Simulation summary

DFT-r2SCAN run on trigonal chromium germanide (Cr5Ge) in P-3m1, trigonal finished: largest local moment = 2.67 μB, saturation magnetic polarisation Js = 0.30 T, absolute DOS spin polarization at EF = 88 %
r2SCAN+rVV10 run on trigonal germanium(IV) selenide (GeSe2) in P-3m1, trigonal finished: heat of formation = -0.17 eV atom⁻¹ [lab value: GeSe2 (phase not stated): formation enthalpy -90 kJ/mol (298 K)]
DFT-r2SCAN run on Ti3Mn3Si2As in P-62m finished: mass density = 5.52 g/cc, formation energy ΔEcp relative to the most competing phases = 20 meV/atom, cohesion energy = 4.68 eV atom⁻¹, electronic DOS g(EF) = 0.23 per eV per atom
DFT-r2SCAN run on Be3N2 in P63/mmc finished: bulk modulus K = 223 GPa